Calculated properties

| Crystal | Space group | Method | Electron effective mass for density of states calculations [m_0] | N$_{C}$ (300 K) [cm⁻³] | Energy separation to the next conduction band of the same spin [eV] | Hole effective mass [m_0] | Density of states effective mass of holes [m_0] | Valence band effective density of states N$_{v}$ at 300 K [cm⁻³] |
|---|---|---|---|---|---|---|---|---|
| CsTlIrF$_{6}$ | P312, #149 | DFT-r2SCAN | 17 | 1.7e+21 | 2.44 | 7.9 | 11 | 8.9e+20 |
| Al2VBr8 | C2/m | r²SCAN+U+rVV10 | 6.6 | 4.3e+20 | 0.11 | 46 | 11 | 8.7e+20 |